formula	symmetry	case	method	result
TiMo3Se6Te2	Imm2	-	r²SCAN+D3(BJ)	largest Ti–ligand distance in the first coordination shell 2.590 Å
Ti2BN	Cmcm	+3% uniaxial strain along [010]	DFT-r2SCAN	largest Ti–ligand distance in the first coordination shell 2.162 Å; strain averaged over the two transverse directions -0.740 %
Ti2NbCo4Ge4	Immm	biaxially strained by -0.75% in the (010) plane	DFT-r2SCAN	largest Ti–ligand distance in the first coordination shell 2.749 Å; out-of-plane strain normal to (010) 0.588 %
TiSSe	I212121	-1% uniaxial strain along [010]	DFT-PBEsol	largest Ti–ligand distance in the first coordination shell 2.386 Å; strain averaged over the two transverse directions 0.163 %
Al2TiO5	Pnnm	-	DFT-HSE06	largest Ti–ligand distance in the first coordination shell 1.814 Å
Ti3Te4	C2/m	pressure: 4.5 GPa	DFT-r2SCAN	largest Ti–ligand distance in the first coordination shell 3.379 Å; relative change in volume ΔV/V0 -6.182 %
Mg2TiO4	Imma	biaxially strained by -1.6% in the (010) plane	DFT-HSE06	largest Ti–ligand distance in the first coordination shell 1.872 Å; out-of-plane strain normal to (010) 1.073 %
ZrTiPd2Si4	Pm	biaxially strained by -0.75% in the (001) plane	DFT-r2SCAN	largest Ti–ligand distance in the first coordination shell 2.934 Å; out-of-plane strain normal to (001) 1.372 %